DFT results

Task: estimate the DFT-LDA result for SrLi [P4/mmm] (remark: doubtful: the cell and its end members may not have kept one structure).
Answer: energy of mixing from Sr and Li in the Fm-3m structure 34.52 meV/atom